Simulation summary

We ran vdW-DF-cx on intermetallic Rh7Ir2 (P-3m1) and found that its energy of formation is -0.01 eV per atom.

We ran HSE06 on the radium yttrium indium oxide RaYInO4 (Pca21) and found that its energy of formation is -2.50 eV per atom.

We ran r2SCAN+rVV10 on Ag2 S3 Si1 (P21/c) and found that its energy of formation is -0.46 eV per atom.

When Ga2 Se2 Te1 (Cc) is calculated with r²SCAN, the energy of formation is -0.58 eV per atom.

We ran r2SCAN+rVV10 on L10 CrPt and found that its energy of formation is -0.47 eV per atom.

When ThCu3 (Cmcm) is calculated with vdW-DF-cx, the energy of formation is -0.17 eV per atom.

When the vanadium gallium carbide V8GaC4 (C2/m) is calculated with r²SCAN, the energy of formation is -0.54 eV per atom.

We ran r²SCAN on the calcium iridium boride CaIrB (Cmce) and found that its energy of formation is -0.64 eV per atom.

We ran r2SCANh on tetragonal spinel LiZnNbO4 and found that its energy of formation is -2.49 eV per atom.

When LiCaAs (Pnma) is calculated with r²SCAN, the energy of formation is -1.23 eV per atom.

When the rubidium lithium selenide RbLiSe (P4/nmm) is calculated with r2SCAN+rVV10, the energy of formation is -1.39 eV per atom.

We ran r²SCAN on As1 Te1 Y1 (Pnma) and found that its energy of formation is -1.36 eV per atom.

Experiment gives MgCr2O4 (Fd-3m) a formation enthalpy of -1778 kJ/mol (298 K). When magnesiochromite (MgCr2O4) is calculated with r²SCAN, the energy of formation is -2.66 eV per atom.

We ran r²SCAN on V8Rh (I4/mmm) and found that its energy of formation is -0.19 eV per atom.

When the copper mercury gallium telluride CuHg2GaTe4 (I-42m) is calculated with r2SCAN+rVV10, the energy of formation is -0.23 eV per atom.

When Tl2Hg3Te4 (C2/c) is calculated with r2SCAN+rVV10, the energy of formation is -0.24 eV per atom.

We ran r2SCAN+rVV10 on inverse spinel Zn2SnO4 (Imma) and found that its energy of formation is -1.77 eV per atom.

When the calcium zinc selenide CaZnSe2 (Pmn21) is calculated with r2SCAN+rVV10, the energy of formation is -1.45 eV per atom.

When the strontium cadmium oxide SrCd4O5 (I4/m) is calculated with r²SCAN, the energy of formation is -1.60 eV per atom.

We ran r²SCAN on stage-1 LiC6 and found that its energy of formation is -0.03 eV per atom.

We ran HSE06 on ordered Hg0.25Zn0.75Se (Pmn21) and found that its energy of formation is -0.73 eV per atom.

We ran HSE06 on the sodium yttrium oxide Na5YO4 (Immm) and found that its energy of formation is -1.82 eV per atom.

When the indium sulfide In3S4 (Fd-3m) is calculated with r²SCAN, the energy of formation is -0.68 eV per atom.

When the barium magnesium niobium oxide Ba3MgNb2O9 (P-3m1) is calculated with r²SCAN, the energy of formation is -3.21 eV per atom.